Calculated properties

- Ga2AlSb2As (space group Cm): optB88-vdW (remark: doubtful: it includes the strain energy of another functional's geometry) energy of mixing from Ga2AlSb3 and Ga2AlAs3 in the Cm structure 18.55 meV/atom